Compound  Symmetry  measured  Method  Remark  Bulk elastic modulus [GPa]
rock-salt tin(II) telluride  Fm-3m, cubic  bulk modulus = 45.7 GPa (cubic, single crystal, 80 K, from single-crystal elastic constants)  r2SCAN  -  44
SiGe  P6₃/mmc, hexagonal  -  GFN1-xTB (tight binding)  -  104
RuAg₂LuO₄  C2/m, monoclinic  -  SevenNet-0 (machine-learned potential)  -  125
GeSSe  P3m1, trigonal  -  r2SCAN+D3(BJ)-ATM  -  37
Al₂CuAg  Pmm2, orthorhombic  -  PBE  -  99
TaNbN2  Imm2  -  PET-OMAD-S (machine-learned potential)  -  304
HfNiLi₂S₄  P2/m, monoclinic  -  PET-OMat-S (machine-learned potential)  -  51
SnSi₇C₈  P3m1, trigonal  -  GFN1-xTB (tight binding)  -  202
Sn₂Hg₃Ag₃  Pmm2, orthorhombic  -  PET-OMAD-S (machine-learned potential)  -  57
NiCo₂MnB₄  Pm, monoclinic  -  MACE-MPA-0 (machine-learned potential)  -  238
Cd₂SeTe  R3m, rhombohedral  -  LDA  -  53
LiCsS  P6₃/mmc, hexagonal  -  PET-OMAD-S+D3(BJ) (machine-learned potential)  -  28
VCoRuSi₆  P3m1, trigonal  -  PET-OMat-S (machine-learned potential)  -  143
tetragonal tungsten(VI) oxide  P4/nmm, tetragonal  WO3 (P21/c): bulk modulus = 27 GPa  PET-MAD-S 1.6 (machine-learned potential)  -  147
AlB2-type VB2  P6/mmm  bulk modulus = 322 GPa  PBE  -  284
ZnHg₂STe₂  P3m1, trigonal  -  PET-OMat-S (machine-learned potential)  -  39
Ni6PbSb  P4/mmm  -  MACE-MPA-0 (machine-learned potential)  -  153
NbMn₂TiO₈  Cmmm, orthorhombic  -  PET-OMat-S (machine-learned potential)  not the ground state  182
PdPtTe₂Se₂  Pm, monoclinic  -  PET-OMAD-S (machine-learned potential)  -  71
rock-salt InSe  Fm-3m  bulk modulus = 51.2 GPa (rock-salt, high-pressure phase, equation of state extrapolated to zero pressure, powder XRD)  PBE+D3  -  54
MoVTa₂P₄  Pm, monoclinic  -  PET-OMat-S (machine-learned potential)  -  165
AsCuS2  P3m1  -  PBEsol  -  90
Zn₂CdMg₃S₆  Pm, monoclinic  -  SevenNet-0 (machine-learned potential)  -  58
FePdNi6  P4/mmm  -  EAM (force field)  -  159